With PBEsol+D3(BJ), we obtain for rhombohedral MgCd3Zn3Te7 in R3m a m_e* of 0.08 mₑ.

With TASK, we obtain for monoclinic ordered Cd0.5Hg0.25Zn0.25S0.75Se0.25 in Pm a m_e* of 0.18 mₑ.

Calculations on monoclinic At2Cl in C2 with optB86b-vdW yield a m_e* of 0.64 mₑ.

Calculations on rhombohedral Ba3Sc4O9 in R-3m with GGA-PBEsol (remark: doubtful) yield a m_e* of 1.64 mₑ.

Calculations on monoclinic CuAg2C3N3S3 in Cm with GGA-PBEsol yield a m_e* of 0.55 mₑ.

With DFT-LDA, we obtain for orthorhombic MgTiN2 in Pmmn (remark: doubtful) a m_e* of 0.30 mₑ.

Calculations on rhombohedral ordered Mg0.25Cd0.75Te0.75Se0.25 in R3m with GGA-PBEsol yield a m_e* of 0.09 mₑ.

Calculations on tetragonal KLiMgS2 in I-4m2 with TASK yield a m_e* of 0.48 mₑ.

With GGA-PBEsol, we obtain for Al4P3As in P3m1 a m_e* of 0.33 mₑ.

With r²SCAN, we obtain for cubic HfAuIn in F-43m a m_e* of 0.36 mₑ.

With SG4, we obtain for SrMg5P4 in P-3m1 a m_e* of 0.44 mₑ.

Calculations on hexagonal Ba3Sr3As4P2 in P-62m with HISS yield a m_e* of 0.28 mₑ.